[RPBE//r2SCAN+rVV10] amorphous SiO2 with 4.1 × 10¹⁴ F atoms/cm², etch step (*O)3SiF + CF4(g) → (*O)2SiF2 + *OCF3 (CF4 breaking the Si-O back bond), cleavage of the 1.64 Å bond of the Si initially coordinated by F at 1.56 Å and O at 1.61, 1.62 and 1.64 Å, cell area 1.45 nm² (remark: r2SCAN+rVV10 missed its lab check on barriers; one patch of a glass that a learned potential made; one site of one small amorphous model; the surface is metastable, as it has a lower form): activation barrier (from the adsorbed state) = 3.61 eV, transition-state energy (relative to the separated reactants) = 3.84 eV, reverse barrier = 4.70 eV, overall barrier (largest rise from any state to a later one) = 3.84 eV